Computed values

When an Au dopant on a Rh site (Au_Rh) in cubic Zr₆RhSn (No. 200) (sublattice concentration 1/4) is calculated with TM (remark: doubtful: it includes the strain energy of another functional's geometry), the substitutional energy is -0.3 eV.
When an As dopant on a Se site (As_Se) in rhombohedral Zn₇S₄Se₃ (No. 146) (sublattice concentration 1/6) is calculated with DFT-LDA, the substitutional energy is 2.2 eV.
When an As dopant on a Po site (As_Po) in tetragonal Hg₂PoTe (No. 123) (sublattice concentration 1/8) is calculated with N12 (remark: doubtful: it includes the strain energy of another functional's geometry), the substitutional energy is 0.7 eV.
We ran r2SCAN+SOC on P substituting for N in Hf6NO (P-31c) (1 in 4) (remark: doubtful: it includes the strain energy of another functional's geometry) and found that its substitutional energy is 2.5 eV.
We ran r2SCAN+D3(BJ)-ATM on an Ag dopant on a vanadium site (Ag_V) in monoclinic ScVO₄ (scandium vanadate) (No. 15) (sublattice concentration 1/4) and found that its substitutional energy is 12.0 eV.
When Ti substituting for Cu in Cu3AsS4 (P-43m) (1 in 12) is calculated with r2SCAN meta-GGA, the substitutional energy is -2.5 eV.
When a Pd dopant on an Ag site (Pd_Ag) in tetragonal AgInGa₅ (No. 123) (sublattice concentration 1/8) is calculated with optB88-vdW (remark: doubtful: it includes the strain energy of another functional's geometry), the substitutional energy is -1.0 eV.
We ran optPBE-vdW on a Ni dopant on a Pd site (Ni_Pd) in tetragonal SrMg₄Pd₂ (No. 136) (sublattice concentration 1/8) and found that its substitutional energy is 1.3 eV.
We ran r2SCAN-L on As substituting for N (site 3 of 4) in Ga2Al3N4P (R3m) (1 in 12) (remark: doubtful: it includes the strain energy of another functional's geometry) and found that its substitutional energy is 2.3 eV.
When a Cd dopant on an In site (Cd_In) (site 2 of 2) in orthorhombic In₄Al₃Sb₇ (No. 44) (sublattice concentration 1/8) is calculated with DFT-LDA, the substitutional energy is 0.6 eV.
We ran AM05 on Mg substituting for Li in Cs2LiPO4 (Cmc21) (1 in 4) (remark: doubtful: it includes the strain energy of another functional's geometry) and found that its substitutional energy is 2.2 eV.
We ran r2SCAN-L on a Pb dopant on a Bi site (Pb_Bi) in tetragonal Ba₂Au₇Bi (No. 115) (sublattice concentration 1/4) (remark: doubtful: it includes the strain energy of another functional's geometry) and found that its substitutional energy is 0.0 eV.
We ran DFT (PBEsol) on a Sn dopant on a Si site (Sn_Si) (10-fold site) in tetragonal Ce₅Si₃ (No. 140) (sublattice concentration 1/12) and found that its substitutional energy is 0.3 eV.
We ran HSE06 hybrid DFT on a Si dopant on a Ga site (Si_Ga) in orthorhombic CaMg₅Ga₂ (No. 71) (sublattice concentration 1/6) and found that its substitutional energy is 0.1 eV.
We ran HSE06 hybrid DFT on a Pb dopant on a Ge site (Pb_Ge) in hexagonal Co₅Ge₃ (No. 193) (sublattice concentration 1/12) (remark: doubtful: it includes the strain energy of another functional's geometry) and found that its substitutional energy is 1.2 eV.
When a Sn dopant on a Ge site (Sn_Ge) in orthorhombic GeSi₇ (No. 31) (sublattice concentration 1/4) is calculated with r2SCAN meta-GGA, the substitutional energy is 0.6 eV.
When a Br dopant on a Se site (Br_Se) (next to 1 In and 2 Sb) in monoclinic Ba₂InSbSe₅ (No. 4) (sublattice concentration 1/20) is calculated with HSE06 hybrid DFT (remark: doubtful: it includes the strain energy of another functional's geometry), the substitutional energy is 0.1 eV.
When a Se dopant on a Br site (Se_Br) in tetragonal Y₂O₂BrI (No. 99) (sublattice concentration 1/4) is calculated with r2SCAN+D3(BJ), the substitutional energy is 2.6 eV.
When Ge substituting for Sn in hexagonal Mn3Sn (P63/mmc) (1 in 6) is calculated with PET-OMat-S (machine-learned potential), the substitutional energy is -0.4 eV.
When a Ge dopant on a Si site (Ge_Si) in τ4-FeAl₃Si₂ (No. 60) (sublattice concentration 1/8) is calculated with r2SCAN+rVV10, the substitutional energy is 0.2 eV.
When As substituting for Se (site 2 of 3) in TiMo3S5Se3 (Cm) (1 in 6) is calculated with HSE06 hybrid DFT (remark: doubtful: it includes the strain energy of another functional's geometry), the substitutional energy is 1.7 eV.
We ran PET-MAD-S 1.6 (machine-learned potential) on an As dopant on a Si site (As_Si) (site 3 of 9) in monoclinic Sn₇Si₉ (No. 8) (sublattice concentration 1/27) and found that its substitutional energy is -0.2 eV.
When a Zr dopant on a Hf site (Zr_Hf) (site 2 of 3) in rhombohedral Hf₆C₅ (No. 166) (sublattice concentration 1/18) is calculated with HSE06 hybrid DFT (remark: doubtful: it includes the strain energy of another functional's geometry), the substitutional energy is 0.0 eV.
When In substituting for Pd (13-fold site) in La2Rh2Pd4B (P4/mmm) (1 in 16) is calculated with DFT (PBEsol), the substitutional energy is 0.8 eV.
We ran r2SCAN+rVV10 on a Zn dopant on an In site (Zn_In) in monoclinic Sc₄InSe₆ (No. 11) (sublattice concentration 1/4) (remark: doubtful: it includes the strain energy of another functional's geometry) and found that its substitutional energy is 0.3 eV.
When a Cl dopant on a Te site (Cl_Te) (site 1 of 3) in trigonal Zr₅Te₆ (No. 164) (sublattice concentration 1/18) is calculated with DFT-LDA (remark: doubtful: it includes the strain energy of another functional's geometry), the substitutional energy is -0.4 eV.
We ran DFT (PBEsol) on a Nb dopant on a Si site (Nb_Si) in Mn5Si3-type Y₅Si₃ (sublattice concentration 1/12) and found that its substitutional energy is 3.5 eV.
We ran DFT-LDA on a Ni dopant on a Cu site (Ni_Cu) in tetragonal SrCuGe (No. 129) (sublattice concentration 1/8) (remark: doubtful: it includes the strain energy of another functional's geometry) and found that its substitutional energy is -0.2 eV.
When a Pd dopant on a Pt site (Pd_Pt) in hexagonal PtAg₃ (No. 187) (sublattice concentration 1/9) is calculated with HSE06 hybrid DFT (remark: doubtful: it includes the strain energy of another functional's geometry), the substitutional energy is 0.0 eV.
When a Hf dopant on a Sc site (Hf_Sc) (site 3 of 4) in monoclinic Sc₅Ga₃ (No. 12) (sublattice concentration 1/20) is calculated with r2SCAN meta-GGA, the substitutional energy is 0.3 eV.
When a Bi dopant on a Mo site (Bi_Mo) in tetragonal HfMoO₄ (No. 141) (sublattice concentration 1/4) is calculated with r2SCAN+rVV10, the substitutional energy is 2.9 eV.
When a Ti dopant on a vanadium site (Ti_V) (site 1 of 5) in monoclinic V₁₁Ru (No. 12) (sublattice concentration 1/22) is calculated with HSE06 hybrid DFT, the substitutional energy is 0.5 eV.